{"compound": "Mn2Pt3Ni3", "space_group": "No. 99", "system": "uniaxial strain ε = +2% along [100]", "method": "PBEsol", "volume [Å³/atom]": 12.8}
{"compound": "Ag2CuSn", "space_group": "No. 31", "system": "biaxially strained by +1.6% in the (100) plane", "method": "PBEsol", "density of states within about 0.2 eV of the Fermi level [states/eV per atom]": 0.279, "energy relative to the unstrained cell [meV/atom]": 2.820, "mean in-plane stress, positive in tension [GPa]": 1.759}
{"compound": "L10 PtPd", "space_group": "No. 123", "method": "WC", "remark": "doubtful", "density of states within about 0.4 eV of the Fermi level [states/eV per atom]": 1.574}
{"compound": "Li3Cu3PAs", "space_group": "No. 156", "system": "uniaxial strain ε = +2% along [1-100]", "method": "r2SCAN", "density of states within about 0.2 eV of the Fermi level [states/eV per atom]": 0.046}